First-principles data

## amorphous InGaZnO4 with a surface OH density of 6.9 nm⁻², band of the Ga-O stretch of O bonded to Ga, In and Zn (mixed with the Zn-O stretch of O bonded to two Ga and two Zn; one mode per cell) at the reacting site before the step O-H* + O-ZnEt* → (O)2Zn* + C2H6 (earlier: ZnEt2 binds at O-H and loses Et as C2H6), simulation cell of 1.2 nm²
rev-vdW-DF2 results
remark: not checked against measurements; one small patch, and a learned potential made the glass; less sure, as it couples to atoms that were held
infrared intensity (per cell, field normal to the surface): 1.9 km/mol

## amorphous Si3N4 with 4.3 NH2 and 4.3 NH per nm², band of the rock of CH3 bonded to Si (mixed with the antisymmetric Si-N stretch of N bonded to three Si; skeletal bend at Si bonded to three C and N; the 2nd highest in wavenumber of 4 such; one mode per cell) at the reacting site after the step N-H* + SiMe3(NMe2) → N-SiMe3* + HNMe2, 1.2 nm² cell
DFT (PBEsol) results
remark: not checked against measurements; one small patch, and a learned potential made the glass; the product may have lower forms
infrared intensity (per cell, field normal to the surface): 0.1 km/mol

## low-cristobalite SiO2(101) (single-silanol coverage: 4.9 nm⁻²), band of the bend of OH bonded to Si (mixed with the rock of CH3 bonded to Si; Si-O stretch of OH bonded to Si; 2 modes per cell) at the reacting site after the step O-H* + SiMe3(NMe2) → O-SiMe3* + HNMe2, simulation cell of 1.6 nm²
DFT (PBEsol) results
remark: not checked against measurements; the product may have lower forms; rough, from few k-points
infrared intensity (per cell, summed over both in-plane directions): 100 km/mol

## Ru(0001), with a quarter layer of O in hcp hollows (2×2), band of the antisymmetric deformation of CH3 bonded to Ru (mixed with the antisymmetric deformation of CH3 bonded to In; 2 modes per cell) at the reacting site after the step InMe3 → InMe2* + Me*, 1.0 nm² cell
r²SCAN+rVV10 results
remark: not checked against measurements; the product may have lower forms
infrared intensity (per cell, field normal to the surface): 0.0 km/mol

## AlN(10-10), with one NH2 on each top Al and one H on each top N, band of the rock of NH2 bonded to Al (mixed with the wag of NH2 bonded to Al and Hf; the higher in wavenumber of 2 such; 2 modes per cell) at the reacting site before the step N-H* + N-Hf(NH2)3* → (N)2Hf(NH2)2* + NH3 (earlier: HfCl4 binds at N-H and loses Cl as HCl, then NH3 replaces the grafted group's Cl with NH2, releasing HCl (three times)), 0.9 nm² cell
rev-vdW-DF2 results
remark: not checked against measurements
infrared intensity (per cell, field normal to the surface): 38 km/mol

## GaN(10-10) fully covered with Ga–NH2 and N–H groups (one adsorbate per top-layer Ga or N), band of the symmetric N-H stretch of weakly hydrogen-bonded NH2 bonded to Ga (one mode per cell) at the reacting site after the step N-H* + HfCl4 → N-HfCl3* + HCl, simulation cell of 1.0 nm²
rev-vdW-DF2 results
remark: not checked against measurements; the product may have lower forms
infrared intensity (per cell, field normal to the surface): 7.3 km/mol

## otherwise hydrogen-terminated Si(111) surface, band of the bend of SiH bonded to three Si (2 modes per cell) beside the reacting site before the step SiH2Cl2(g) → SiH2Cl* + Cl* (at two neighbouring top atoms (bare Si and bare Si)), simulation cell of 1.2 nm²
rev-vdW-DF2 results
remark: not checked against measurements
infrared intensity (per cell, field normal to the surface): 0.0 km/mol

## Si0.5Ge0.5(100), with OH on each dimer's Si and H on its Ge, on alternate sides of the row, band of the Ge-H stretch of GeH bonded to Ge and two Si (one mode per cell) at the reacting site after the step O-H* + SiMe3(NMe2) → O-SiMe3* + HNMe2, 1.2 nm² cell
r²SCAN+rVV10 results
remark: not checked against measurements; one random arrangement of the alloy; the product may have lower forms
infrared intensity (per cell, field normal to the surface): 26 km/mol

## m-HfO2(001), aminated, with bridging NH2 and bridging OH densities of 3.8 and 3.8 per nm² respectively, band of the symmetric N-H stretch of weakly hydrogen-bonded NH2 bonded to two Hf (one mode per cell) at the reacting site after the step N-H* + MoO2Cl2 → N-MoO2Cl* + HCl, simulation cell of 1.1 nm²
rev-vdW-DF2 results
remark: not checked against measurements; the product may have lower forms
infrared intensity (per cell, field normal to the surface): 8.7 km/mol

## hydroxylated h-La2O3(0001) (10.0 OH nm⁻²), band of the O-H stretch of weakly hydrogen-bonded OH bonded to Hf and two La (one mode per cell) at the reacting site after the step O-H* + HfCl4 → O-HfCl3* + HCl, simulation cell of 1.2 nm²
rev-vdW-DF2 results
remark: not checked against measurements; one of several forms of this termination; the product may have lower forms
infrared intensity (per cell, field normal to the surface): 6.7 km/mol

## hydroxylated α-Al2O3(0001) surface with 15.3 bridging OH groups per nm², band of the O-H stretch of weakly hydrogen-bonded OH bonded to two Al (one mode per cell) at the reacting site after the step O-H* + Hf(MeCp)2Me(OMe) → O-Hf(MeCp)2(OMe)* + CH4, simulation cell of 1.4 nm²
DFT (PBEsol) results
remark: not checked against measurements; the product may have lower forms; rough, from few k-points
infrared intensity (per cell, summed over both in-plane directions): 40 km/mol

## bare Mo(110), band of the antisymmetric C-H stretch of CH3 bonded to three Mo (the higher in wavenumber of 2 such; one mode per cell) at the reacting site after the step NMe2* → NMe* + CH3* (earlier: NMe2 is adsorbed alone), 1.1 nm² cell
r²SCAN+rVV10 results
remark: not checked against measurements; the product may have lower forms
infrared intensity (per cell, field normal to the surface): 0.4 km/mol